DFT results

PBEsol+DMFT gives Ni₆SiC₂F₆ [P3̄1m] a largest long-lived d-shell local moment in the paramagnetic state of 0.008 Bohr magnetons and a largest unscreened (instantaneous) d-shell local moment of 1.123 Bohr magnetons.
PBEsol+DMFT gives LaMn2Al5 [I4/mmm] a largest long-lived d-shell local moment in the paramagnetic state of 2.834 Bohr magnetons and a largest unscreened (instantaneous) d-shell local moment of 3.152 Bohr magnetons.
PBEsol+DMFT predicts that MnCdOS [P4/nmm] (remark: not the ground state) has a largest long-lived d-shell local moment in the paramagnetic state of 4.697 Bohr magnetons and a largest unscreened (instantaneous) d-shell local moment of 4.728 Bohr magnetons.
PBEsol+DMFT predicts that Zn₂Cr₄CS [P3̄m1] (remark: not the ground state) has a largest long-lived d-shell local moment in the paramagnetic state of 1.921 Bohr magnetons, a largest unscreened (instantaneous) d-shell local moment of 2.756 Bohr magnetons and a mass enhancement factor of 3.077.
PBEsol+DMFT predicts that NiSrBaSbO₆ [F4̄3m] has a largest long-lived d-shell local moment in the paramagnetic state of 0.658 Bohr magnetons, a largest unscreened (instantaneous) d-shell local moment of 1.386 Bohr magnetons and a mass enhancement factor of 2.400.
PBEsol+DMFT gives ZnMn2CrO6 [R3] a largest long-lived d-shell local moment in the paramagnetic state of 3.749 Bohr magnetons and a largest unscreened (instantaneous) d-shell local moment of 3.859 Bohr magnetons.
PBEsol+DMFT gives MnIr [P4/mmm] a largest long-lived d-shell local moment in the paramagnetic state of 1.773 Bohr magnetons, a largest unscreened (instantaneous) d-shell local moment of 2.631 Bohr magnetons and a mass enhancement factor of 3.461.
PBEsol+DMFT gives Ni₄Fe₃Co [P4/mmm] (+4.5% shear deformation between [100] and [001]) a largest long-lived d-shell local moment in the paramagnetic state of 2.113 Bohr magnetons and a largest unscreened (instantaneous) d-shell local moment of 2.530 Bohr magnetons.
PBEsol+DMFT gives MnCoAl4O8 [F-43m] (remark: not the ground state) a largest long-lived d-shell local moment in the paramagnetic state of 4.814 Bohr magnetons and a largest unscreened (instantaneous) d-shell local moment of 4.833 Bohr magnetons.
PBEsol+DMFT predicts that CuCr5Se8 [F-43m] (-2.4% biaxial strain in the (001) plane) has a largest long-lived d-shell local moment in the paramagnetic state of 3.861 Bohr magnetons and a largest unscreened (instantaneous) d-shell local moment of 4.021 Bohr magnetons.
PBEsol+DMFT predicts that Ga₄Pd₂CoCa [R3̄m] (lattice parameters set to CaCoNi₂Ga₄ values) has a largest long-lived d-shell local moment in the paramagnetic state of 0.328 Bohr magnetons, a largest unscreened (instantaneous) d-shell local moment of 1.389 Bohr magnetons and a mass enhancement factor of 1.286.
PBEsol+DMFT gives CoRh₂ [C2/m] (uniaxial strain ε = -0.75% along [010]) a largest long-lived d-shell local moment in the paramagnetic state of 0.939 Bohr magnetons, a largest unscreened (instantaneous) d-shell local moment of 1.727 Bohr magnetons and a mass enhancement factor of 1.866.